With rev-vdW-DF2, we obtain for an ordered monolayer of the alcohol C4H10O (R-OH → RO* + H*, R = butyl, H* on a surface anion) on clean (110) facet of RuO2 (3.4 molecules/nm², 2 per cell) (remark: this kind of calculation missed its lab check; r2SCAN+rVV10's magnetism here may be an artefact; such tilts were far too large; without spin, though the layer may be magnetic) a mean chain tilt from the substrate normal of 58.5 °.
Calculations on the gas-phase oxidative addition Pt(CH3)2(CO)2 + CH4 → PtH(CH3)3(CO)2 with transition-state theory with Eckart tunneling on ωB97M-V//ωB97X-D3(BJ) (remark: this method missed its lab check on rates; may be far slower at low pressure) yield a log10 of the high-pressure-limit rate constant (cm³ molecule⁻¹ s⁻¹) at 100 °C of -45.7, a log10 of the high-pressure-limit rate constant (cm³ molecule⁻¹ s⁻¹) at 200 °C of -38.8, a log10 of the high-pressure-limit rate constant (cm³ molecule⁻¹ s⁻¹) at 300 °C of -34.2 and a log10 of the high-pressure-limit rate constant (cm³ molecule⁻¹ s⁻¹) at 400 °C of -31.0.
Calculations on interstitial Si at the perfect screw dislocation in Si (elemental silicon) in Fd-3m (Burgers vector 1/2⟨110⟩, line along ⟨110⟩, core structure: glide set, reconstructed with a double period, one defect per 15.4 Å of line) with dielectric-dependent r2SCAN hybrid on r2SCAN geometries (remark: the same calculation in r2SCAN missed its lab check; may include the metastable core's own relaxation; the clean core has a lower form) yield a binding energy to the dislocation (positive = attractive) for a mid-gap Fermi level, charge state 0 at the core and +2 in the bulk of 2.57 eV.
With LAK on r2SCAN geometries, we obtain for an O atom (bonded to 2 In and 2 Ga; 2.60 Å from the defect) at an O vacancy (charge 0; the missing O was bonded to 3 In and 1 Ga; nearest metals In at 1.7 Å, Ga at 2.1 Å, In at 2.3 Å, In at 2.4 Å and Ga at 3.0 Å) in amorphous In-Ga oxide (In:Ga = 1:2) (remark: such values missed their lab check; a learned potential made the glass; the sign means little, as η is near 1) an electric quadrupole coupling constant C_Q of the O-17 nucleus of -2.02 MHz.